With PBE0-D3(BJ)/SMD//B3LYP-D4, we obtain for the aqueous-phase reaction of NH2O⁻ with Si(SiH3)3-SiH3 (Si cluster model) that breaks the Si-Si bond (3 additional explicit H₂O, etchant at 1 mol L⁻¹, associative reaction path) (remark: this method missed its lab check) a ΔG‡(25 °C, largest rise from reactants or any earlier minimum) of 99.2 kJ mol⁻¹ and a log10 of the reaction rate per bond in 1/s from the Eyring equation at 25 °C with 1 M etchant of -4.6.